Simulation summary

Formula & Case & Method & Remark & Result \\
\hline
Ge(100)-(2×1), with one F on each dimer atom & etch step F2(g) → F (on a further Ge and a further Ge) + F (on the site's own Ge), with the surface's Ge-Ge parted (the first reaction of F2 near the Ge-Ge back bond of (*Ge)GeF3; once the site has reacted with 2 F2), 1.28 nm² cell & r2SCAN+rVV10 & - & change in the cell's outward dipole (with the products adsorbed, from the surface before the step) -0.21 e Å \\
low-cristobalite SiO$_2$(101) carrying 4.9 single (Q³) SiOH groups per 100 Å² & reaction O-Ga(NMe2)2* + NH3 → O-Ga(NH2)(NMe2)* + HNMe2 (co-reactant's ligand exchange; following O-H* + Ga(NMe2)3 → O-Ga(NMe2)2* + HNMe2; the grafted Ga is bonded to one O and one OH of the surface), 1.63 nm² cell & r2SCAN+rVV10 & the saddle covers only a later part of the step & change in the cell's outward dipole (at the transition state, from the surface before the step) 0.39 e Å \\